We ran r2SCAN on tetragonal VNbC₂ in I4₁/amd, No. 141 and found that its E_f is -0.57 eV per atom.
We ran DD-r2SCANH on trigonal SrHfNb₂O₈ in P3̄m1, No. 164 and found that its calculated smallest direct gap is 7.434 eV.
When unstrained GaN (2H, P63mc) is measured, the band gap is 3.39 eV (300 K). We ran EV93 on wurtzite GaN in P6₃mc, No. 186 (uniaxially strained by -1.2% along [11̄00]) and found that its calculated band-gap energy is 2.19 eV.
When tetragonal SnSi₆C₇ in I4̄m2, No. 119 is calculated with PBEsol, the elastic Debye temperature θD is 941.0 K.
We ran PET-OMat-S (machine-learned potential) on rhombohedral Ba₂CuZn in R3m, No. 160 and found that its bulk modulus B0 is 8 GPa.
We ran OFR2 on orthorhombic ReIr₅ in Cmmm, No. 65 (ε_biax = +1.5% in the (001) plane) and found that its average volume per atom is 14.4 Å³/atom.
When tetragonal InBN₂ in P4̄m2, No. 115 is calculated with MS-B86bl, the average electron effective mass is 0.15 m₀.
We ran PBEsol on Cs2K2BeSb2 in R-3m (remark: doubtful) and found that its static dielectric constant is 8.6.